Calculated properties

According to GGA-PBE, ordered CdTe0.5S0.5 (P4/mmm, tetragonal) has a density of states within about 0.4 eV of the Fermi energy of 0.225 states/eV per atom.
At the optB88-vdW level, a bismuth-for-selenium substitution in ordered Hf0.5Ti0.5SeTe (P2/m, monoclinic) (1/8 substitution) shows a density of states within about 0.4 eV of the Fermi energy of 0.444 states/eV per atom.
At the LDA level, PbSi4Ge5 (Cm, monoclinic) shows a density of states within about 0.4 eV of the Fermi energy of 0.128 states/eV per atom.
According to GGA-PBEsol, a lutetium-for-lanthanum substitution (next to 2 In, 2 La, 12 Ru and 4 Si) in La2Ru6InSi3 (Pmm2, orthorhombic) (1/4 substitution) has a density of states within about 0.4 eV of the Fermi energy of 0.855 states/eV per atom.
At the r²SCAN level, CaPdPb (P-62m, hexagonal) shows a density of states within about 0.4 eV of the Fermi energy of 0.431 states/eV per atom.
According to GGA-PBE, an oxygen-for-nitrogen substitution (next to 2 Ti and 4 Zr) in ordered Zr0.5Ti0.5N (P4/mmm, tetragonal) (1/16 substitution) has a density of states within about 0.4 eV of the Fermi energy of 0.423 states/eV per atom.
At the r²SCAN level, neutral hydrogen in an interstitial position in NaCl-type ScP (simulation box of 32 atoms) shows a density of states within about 0.4 eV of the Fermi energy of 0.124 states/eV per atom.
According to GGA-PBE, ordered Sn0.2Ge0.8 (C2/m, monoclinic) has a density of states within about 0.4 eV of the Fermi energy of 0.062 states/eV per atom.